Computed values

Task: estimate the HSE result for P(N)-P(N) in wurtzite GaN (lowest-energy configuration for each charge state) (remark: not checked against measurements).
Answer: change in defect formation energy at -1.5% volumetric strain under hydrostatic deformation, charge state 0 542 meV, change in defect formation energy at +1.5% volumetric strain under hydrostatic deformation, charge state 0 -527 meV, formation enthalpy change of the defect in charge state 0 with -2% equibiaxial strain in the (001) plane 1042 meV, formation enthalpy change of the defect in charge state 0 with +2% equibiaxial strain in the (001) plane -995 meV, E_form(ε = -1%) − E_form(ε = 0), uniaxial σ ∥ [100], q = 0, lowest-energy orientation 165 meV and E_form(ε = +1%) − E_form(ε = 0), uniaxial σ ∥ [100], q = 0, lowest-energy orientation -179 meV

Task: estimate the a mean-field microkinetic model on optB88-vdW//rev-vdW-DF2 (worse than guessing on published processes) result for thermal ALD of RuSi on Ru/Si-terminated CsCl-type RuSi(110) from Ru(EtCp)2, then Si2H6 (doses: 10 Pa for 2 s then 100 Pa for 10 s, with 5 s purges) (remark: this model missed its lab check; growth from the precursor alone may be false; the model has no sink for the precursor's carbon, so any that stays limits growth; no growth of RuSi, with solid SiC favoured; that may be false, as this functional puts deposition too far uphill).
Answer: net Ru gain per ALD cycle at a substrate temperature of 100 °C 0.00 atoms/nm², net Si gain per ALD cycle at a substrate temperature of 100 °C 0.00 atoms/nm², net Ru gain per ALD cycle at a substrate temperature of 200 °C 0.00 atoms/nm² and net Si gain per ALD cycle at a substrate temperature of 200 °C 0.00 atoms/nm²

Task: estimate the LAK ΔSCF on r²SCAN geometries result for an O atom (neighbours Ga at 1.83 Å (which has 4 O), Zn at 2.02 Å (4 O), In at 2.08 Å (5 O); 2.63 Å from the defect) at interstitial H (charge -1; as H on metal; nearest metals Ga at 1.5 Å, Ga at 2.8 Å, Zn at 3.0 Å, Ga at 3.1 Å and Zn at 3.7 Å) in low-density a-InGaZnO₄ model with ρ = 5.24 g·cm⁻³ (remark: not checked against measurements; a learned potential made the glass; usually not the lowest form at this charge; without the cell's charged background, about 0.2 eV higher per unit of positive charge).
Answer: O 1s chemical shift in binding energy, referenced to the average of all O sites in the defect-free film -0.41 eV

Q: What does RPBE + defect scattering theory give for Cl on Al's site in Ni5Al3 [Cmmm] (the 4j Al site, with the a axis shorter than b) (remark: not checked against measurements)?
A: The Tr(Δρ_0)/(3c) (c → 0) is 34.7 μΩ cm per at.%.